First-principles data

PBEsol ΔSCF on r2SCAN+rVV10 geometries run on a-HfO₂ (6.7 OH/nm²), surface Hf atom (bonded to 6 O, and to N of the adsorbate; 3.0 Å below the adsorbate-free surface's top heavy atom) beside the adsorbed product of the step O-H* + ZrCp(NMe2)3 → O-Zr(C5H5)(NMe2)2* + HNMe2, coverage 0.84 × 10¹⁴ cm⁻² (remark: its lab check passed, but had no case like this; one small patch, and a learned potential made the glass; the product may have lower forms; less sure for a transition metal in a compound) finished: Hf 4f7/2 CLS relative to the substrate component = 0.34 eV
RPBE//rev-vdW-DF2 run on MoOCl₃ adsorbed on the Mo(110) surface precovered with 10.7 × 10^14 NH/cm², 1.12 nm² surface supercell (remark: the same calculation in rev-vdW-DF2 missed its lab check on clean surfaces; the layer rearranges into a higher form than its reference, and a lower one may exist; it may split as it lands; an adsorbed state may be short-lived) finished: ΔΔE_ads vs. clean surface (positive = weaker binding) = 2.72 eV
optB88-vdW//rev-vdW-DF2 run on CH₃C* dissociation to CH₂C* + H* on the Ti₅Si₃(0001) surface exposing both Si and Ti (remark: not checked against measurements; the program warned about an electronic state; an adsorbed atom has sunk below the surface) finished: ΔE_rxn (species adsorbed separately) = -0.83 eV
RPBE//rev-vdW-DF2 run on tmm adsorbed on Al-terminated Ni2Al3(10-11), tmm: trimethylenemethane (remark: the same calculation in rev-vdW-DF2 missed its lab check) finished: formation energy referenced to gas-phase CH₄ and H₂ = 3.24 eV
HSE06 run on one F atom replacing one O atom in amorphous In-Ga-Zn oxide (In:Ga:Zn atomic ratio 5:1:3) (remark: a learned potential made the glass; not checked against measurements; a lower hop is often missed; one hop doesn't show how mobile it is) finished: spread (standard deviation) across sites of the lowest one-hop diffusion barrier of F, charge +1 = 0.55 eV
RPBE ΔSCF on r2SCAN+rVV10 geometries run on clean TiN(100), surface Ti atom (bonded to 5 N, and to N of the adsorbate; 0.1 Å below the adsorbate-free surface's top heavy atom; one of 2 alike) beside the adsorbed product of the step SiH2(NEt2)2 → SiH2(NEt2)* + NEt2*, coverage 0.86 × 10¹⁴ cm⁻² (remark: its lab check passed, but had no case like this; the program warned about the relaxation's electronic state; its calibration, in a metal, may not carry over; the product may have lower forms) finished: Ti 2p3/2 binding energy (referenced to the Fermi level, calibrated to one measured line) = 454.78 eV
harmonic transition-state theory on RPBE//rev-vdW-DF2 run on scission of surface-bound Al(C₂H₅)F₂ into surface-bound AlF₂ and C₂H₅ on the Al/Ru termination of RuAl(110) finished: log10 of the forward rate constant in s⁻¹ at 200 °C = 12.9, log10 of the forward rate constant in s⁻¹ at 300 °C = 12.9, log10 of the forward rate constant in s⁻¹ at 400 °C = 12.9, log10 k_b (s⁻¹ per site, unit coverages) at 300 °C = 11.1, log₁₀ of the surface reaction probability per collision from the gas phase at 300 °C = -0.2
HSE06 run on zircon-type ZrSiO₄, F_O, N↑ − N↓ equivalent to 1 μB at q = 0 and 0 μB at q = -1, higher-lying local minimum at q = 0 (remark: one charge is never the lowest (negative U); such energies were too low in their lab check) finished: vertical emission energy for recombination of a conduction band electron with the defect in charge state 0 = 0.12 eV, vertical excitation energy from the defect level to the CBM, initial charge state -1 = 3.61 eV, vertical emission energy for radiative capture of a hole by the defect in charge state -1 = 2.85 eV, E_opt (vertical), hole photoionization to the valence band from charge 0 = 6.34 eV
LAK ΔSCF on r2SCAN geometries run on amorphous In-Ga-Zn oxide (In:Ga:Zn = 1:2:1), O atom (of a hydroxyl; neighbours Ga at 1.90 Å (which has 4 O), Ga at 1.95 Å (5 O); H at 0.967 Å; 0.97 Å from the defect) at interstitial H (charge +1; as a hydroxyl; nearest metals Ga at 2.4 Å, Ga at 2.5 Å, Zn at 2.9 Å, In at 3.1 Å and Ga at 3.2 Å) (remark: a learned potential made the glass; without the cell's charged background, about 0.2 eV higher per unit of positive charge) finished: XPS chemical shift ΔE_b of the O 1s level relative to its mean in the defect-free film = 2.33 eV
r2SCAN run on anatase (TiO₂), Hᵢ–v_O complex, charge +1, C2v symmetry, atom: the defect's H, with 3 Ti and 2 O as neighbours (remark: the H fills the vacancy) finished: ω_E (stiffest axis, all other atoms clamped) = 1269 1/cm, middle principal Einstein frequency of the atom with the rest of the lattice held fixed = 1015 1/cm, single-atom vibrational frequency in the softest direction with all other atoms frozen = 702 1/cm
transition-state theory on r2SCAN+rVV10 run on organosilicate glass (SiCOH) with CH3/Si = 1 (Si₂₂C₂₂O₃₃H₆₆ model), one Cl2 molecule, at the migration bottleneck of one glass model, centred 1.19 Å from the nearest atom before gas insertion, tightest contact 2.64 Å from guest Cl to host H (remark: not checked against measurements; the glass is a bond-switching model; for the intact gas, which may also react with the glass; what the saddle joins is unconfirmed; the barrier is only a lower bound for its path; one of the path's saddles is unconfirmed, so the barrier may be too low; a lower path may be missing; uncertain by an order of magnitude or more; a real film may be far more permeable) finished: log10 of that cell's dilute-gas permeability in mol/(m s Pa) at 25 °C = -21.4, log10 of that cell's dilute-gas permeability in mol/(m s Pa) at 200 °C = -19.2, log10 of that cell's dilute-gas permeability in mol/(m s Pa) at 400 °C = -18.0
r2SCAN run on GaN, Fᵢ–Sn_Ga complex, charge +1, C1 symmetry, local vibrational mode: the 2nd highest of 3, in a phonon gap (remark: its lab check passed, but had no case like this) finished: harmonic vibrational frequency = 473 1/cm, ν̃_harm (¹⁴N → ¹⁵N at an N 2.17 Å from the defect F) = 470 1/cm
HSE06 run on monoclinic Al₇BN₈ (#8), Pdᵢ, ordered alloy (remark: a lower state may be missing; this method missed its lab check on levels) finished: PL FWHM (300 K, electron capture, initial charge +1) = 0.64 eV
r2SCAN run on trigonal Ta₂N (#164), unsupported 1.96-nm-thick nanosheet with (0001) faces, made, 12-atomic-layer slab, both surfaces Ta-terminated, unrelaxed spacing of 1.26 Å to the subsurface N layer, T = 300 K, transport along [11-20] (remark: not checked against measurements) finished: Sharvin conductance per unit width = 14.8 G₀/nm, ballistic conductance per unit area = 0.586 ×10¹⁵ S/m², ballistic conductance per area normalized to the bulk value = 0.833, conductivity relative to bulk at the same constant relaxation time = 0.592
LAK ΔSCF on r2SCAN geometries run on monoclinic HfO₂(001) slab confined between the (001) faces of two TaN electrodes, N atom (bonded to 5 Ta at 2.02 to 2.46 Å; 3.5 Å from the defect's centre; in the electrode's outer plane) at Al on Hf's site (3.2 Å into the monoclinic HfO2(001) from the electrode's outer plane) in a stack (remark: atoms' shifts narrowly missed their lab check; one small model of the interface; the stack has a lower, rebuilt form; includes a wider rearrangement of the stack; atoms move off their sites) finished: N 1s BE (vs. E_F, calibrated to one measured line) = 397.64 eV, N 1s core-level shift relative to the mean binding energy inside the defect-free electrode = 0.01 eV
HSE06 run on an N vacancy near the interface of Al2SiO5 on GaN(0001), 1.5 Å into the GaN from interface 1, the Ga face, (0001), of GaN against Al2SiO5, at a site bonded to 4 Ga (remark: one site in one model; a metastable level; this method missed its lab check) finished: defect transition level (0/-1) above E_V of GaN = 2.76 eV, E_C − E_t (0/-1, GaN) = 0.45 eV, thermodynamic transition level ε(0/-1) relative to the valence band maximum of amorphous Al₂SiO₅ = 3.55 eV, depth of the (0/-1) defect level below the conduction band edge of amorphous Al₂SiO₅ = 2.17 eV
DD-PBE0 on HSE06 geometries run on HfZrO₄ (#7), v_O–Si_Hf complex, polar orthorhombic phase, Hf and Zr in alternate (001) planes, charge -1, spin 1/2, on the O site with 2 Hf and 1 Zr at a mean 2.11 Å, about C1 symmetry, nucleus: O with 1 Si at 1.73 Å, 1 Hf at 2.09 Å and 1 Zr at 2.28 Å, 1.73 Å from the atom with the most spin finished: ¹⁷O A_iso = -14.5 MHz, ¹⁷O dipolar hyperfine coupling T (A∥ = a_iso + 2T) = -5.48 MHz, net unpaired spin inside the atomic Voronoi polyhedron = 0.036 electrons
PBEsol ΔSCF on r2SCAN geometries run on beta-Si3N4 (P63/m), Ge on Si's site next to Ti on Si's site, charge 0, atom: Ge with 4 N at 1.82 to 1.83 Å, part of the defect (remark: such values missed their lab check) finished: Ge 2p XPS chemical shift vs. Ge on the Si site (q = 0) = -0.05 eV
PBEsol (partly with r2SCAN force constants) + T-matrix run on GaAs, Alᵢ, in the q = +3 charge state (remark: not checked against measurements; the defect's scattering is probably a little low; a charged defect's resonance can depend on the cell's size) finished: first (lowest) phonon-scattering resonance frequency, from phase shifts, whether sharp or broad = 4.1 THz
r2SCAN run on a-Ga-Zn-O (cation ratio Ga:Zn = 1:1), O atom (bonded to 2 Ga and 1 Zn; 3.60 Å from the defect) at an O vacancy holding one H (charge +1; as H on metal; the missing O was bonded to 2 Ga and 1 Zn; nearest metals Ga at 1.6 Å, Ga at 2.0 Å, Zn at 2.5 Å, Zn at 3.1 Å and Zn at 3.3 Å) (remark: such values missed their lab check; a learned potential made the glass) finished: ¹⁷O NMR quadrupolar coupling parameter C_Q = 4.73 MHz, asymmetry parameter of the nuclear quadrupole interaction = 0.59
LDA run on CuInP₂S₆-type monolayer of CuYP₂Se₆, coherent polarization reversal at fixed lattice (remark: not checked against measurements) finished: ferroelectric switching barrier = 9.7 meV per 10-atom cell
r2SCAN+rVV10 run on (Ca, Si) co-doped layered hexagonal Al₀.₇₅Sc₀.₂₅N with 4.17% Ca and 4.17% Si on the cation sites, layers held flat, cell and ions relaxed to zero stress, single Al₃₂Sc₁₂Si₂Ca₂N₄₈ SQS cell finished: effective coordination number (ECN) of Al = 4.5, mean bond length around Al = 1.968 angstrom, effective coordination number (ECN) of Si = 4.5, mean bond length around Si = 1.860 angstrom, effective coordination number (ECN) of Sc = 4.8, mean bond length around Sc = 2.110 angstrom
HSE06 run on Si, Naᵢ–Au_Si complex, charge -1, spin 1/2, about C1 symmetry, nucleus: Si with 3 Si at 2.32 to 2.40 Å, 1 Au at 2.46 Å and 1 Na at 2.76 Å, 3.85 Å from the atom with the most spin (remark: rough, as it's sensitive to the k-mesh; the isotropic part lacks core polarization) finished: eigenvalue of A(²⁹Si) closest to zero = -26.6 MHz, ²⁹Si principal hyperfine coupling constant (intermediate in magnitude) = -27.5 MHz, largest-magnitude principal component of A(²⁹Si) = -50.6 MHz
DD-PBE0 on HSE06 geometries run on bixbyite In₂O₃, Mo_In, charge +1, spin 1, on the In site with 6 O at a mean 2.19 Å, about C2 symmetry, nucleus: Mo with 6 O at 2.01 to 2.16 Å, part of the defect and with the most spin finished: net unpaired spin inside the atomic Voronoi polyhedron = 1.617 electrons